Within r2SCAN meta-GGA, Y2TiRh4As3 (space group #115) is found to have an average net Bader charge per Y atom of 1.76 e, an average net Bader charge per Ti atom of 1.37 e, an average net Bader charge per Rh atom of -0.81 e and an average net Bader charge per As atom of -0.55 e.
RuIr4Ga5 (space group #123) was studied in r2SCAN meta-GGA, where its average net Bader charge per Ru atom equals -0.60 e, its average net Bader charge per Ir atom equals -0.89 e and its average net Bader charge per Ga atom equals 0.83 e.
C14H14BrNO (space group P-1) was studied in r²SCAN+rVV10, where its average net Bader charge per C atom equals 0.07 e, its average net Bader charge per H atom equals 0.17 e, its average net Bader charge per O atom equals -1.22 e, its average net Bader charge per N atom equals -1.37 e and its average net Bader charge per Br atom equals -0.75 e.
Tm2O2S (space group #164) was studied in r2SCAN meta-GGA, where its average net Bader charge per Tm atom equals 2.12 e, its average net Bader charge per O atom equals -1.42 e and its average net Bader charge per S atom equals -1.40 e.